DFT results

HSE06 (partly with r²SCAN force constants) + T-matrix and Boltzmann transport run on β-SiC, interstitial chromium atom (Cr_{i}), defect charge +1, spin moment 5 μ_B, concentration 1·10²⁰ cm⁻³, neglecting scattering by free electrons and holes (remark: the same calculation in r2SCAN missed its lab check on dopants that give free carriers; the defect's scattering is probably a little low; leaves out scattering by the defect's spin or reorientation) finished: mean phonon-defect scattering rate from the force-constant change alone (2 THz) = 0.099 ns⁻¹, mean phonon-defect scattering rate from the force-constant change alone (3 THz) = 0.58 ns⁻¹, mean phonon-defect scattering rate from the force-constant change alone (4 THz) = 2.1 ns⁻¹, mean phonon-defect scattering rate from the force-constant change alone (6 THz) = 14 ns⁻¹, mean phonon-defect scattering rate from the force-constant change alone (8 THz) = 74 ns⁻¹, mean phonon-defect scattering rate from the force-constant change alone (12 THz) = 140 ns⁻¹
r²SCAN + T-matrix and Boltzmann transport run on beta-Ga2O3 [C2/m], Ba on Ga's site, tetrahedral Ga site, charge -1, no free-carrier scattering, 1e20 defects/cm³ (remark: this method missed its lab check on dopants that give free carriers; the defect's scattering is probably a little low; the longest shear waves are probably too slow) finished: mean phonon-defect scattering rate from the force-constant change alone (1 THz) = 3.1 ns⁻¹
r²SCAN + T-matrix and Boltzmann transport run on cubic ZnSe, antimony dopant on a selenium site (Sb_{Se}), defect charge -1, concentration 1e20 cm⁻³, carrier-phonon scattering not included (remark: this method missed its lab check on dopants that give free carriers; the defect's scattering is probably a little low; the change in the bonds probably reaches beyond the atoms calculated) finished: mean phonon-defect scattering rate from the force-constant change alone (0.5 THz) = 0.0095 ns⁻¹, mean phonon-defect scattering rate from the force-constant change alone (1 THz) = 0.23 ns⁻¹, mean phonon-defect scattering rate from the force-constant change alone (1.5 THz) = 3.7 ns⁻¹, mean phonon-defect scattering rate from the force-constant change alone (2 THz) = 31 ns⁻¹, mean phonon-defect scattering rate from the force-constant change alone (3 THz) = 29 ns⁻¹
r²SCAN + T-matrix and Boltzmann transport run on wurtzite ZnO [P63mc], Br on O's site, charge +1, no free-carrier scattering, 1e20 defects/cm³ (remark: this method missed its lab check on dopants that give free carriers; the defect's scattering is probably a little low) finished: mean phonon-defect scattering rate from the force-constant change alone (1.5 THz) = 1.9 ns⁻¹, mean phonon-defect scattering rate from the force-constant change alone (2 THz) = 19 ns⁻¹, mean phonon-defect scattering rate from the force-constant change alone (3 THz) = 59 ns⁻¹, mean phonon-defect scattering rate from the force-constant change alone (4 THz) = 52 ns⁻¹
PBEsol (partly with r²SCAN force constants) + T-matrix and Boltzmann transport run on rhombohedral ZnInGaO4 [#160], magnesium dopant on an indium site (Mg_{In}), modeled as ordered, q = -1 defects at 1E20/cm³, no phonon scattering by electrons or holes (remark: the same calculation in r2SCAN missed its lab check on dopants that give free carriers; the defect's scattering is probably a little low; the real, disordered material conducts heat much less well) finished: mean phonon-defect scattering rate from the force-constant change alone (3 THz) = 22 ns⁻¹
PBEsol (partly with r²SCAN force constants) + T-matrix and Boltzmann transport run on cubic MgO [#225], palladium dopant on a magnesium site (Pd_{Mg}), defect charge +2, concentration 1e20 cm⁻³, carrier-phonon scattering not included (remark: the same calculation in r2SCAN missed its lab check on dopants that give free carriers; the defect's scattering is probably a little low) finished: mean phonon-defect scattering rate from the force-constant change alone (2 THz) = 0.055 ns⁻¹, mean phonon-defect scattering rate from the force-constant change alone (3 THz) = 0.25 ns⁻¹, mean phonon-defect scattering rate from the force-constant change alone (4 THz) = 0.78 ns⁻¹, mean phonon-defect scattering rate from the force-constant change alone (6 THz) = 12 ns⁻¹, mean phonon-defect scattering rate from the force-constant change alone (8 THz) = 66 ns⁻¹, mean phonon-defect scattering rate from the force-constant change alone (12 THz) = 170 ns⁻¹
r²SCAN + T-matrix and Boltzmann transport run on wurtzite GaN [P63mc], interstitial Fe, charge +2, 4 unpaired electrons, no free-carrier scattering, 1e20 defects/cm³ (remark: this method missed its lab check on dopants that give free carriers; the defect's scattering is probably a little low; leaves out scattering by the defect's spin or reorientation) finished: mean phonon-defect scattering rate from the force-constant change alone (1 THz) = 0.14 ns⁻¹, mean phonon-defect scattering rate from the force-constant change alone (1.5 THz) = 0.88 ns⁻¹, mean phonon-defect scattering rate from the force-constant change alone (2 THz) = 3.8 ns⁻¹, mean phonon-defect scattering rate from the force-constant change alone (3 THz) = 45 ns⁻¹, mean phonon-defect scattering rate from the force-constant change alone (4 THz) = 160 ns⁻¹, mean phonon-defect scattering rate from the force-constant change alone (6 THz) = 120 ns⁻¹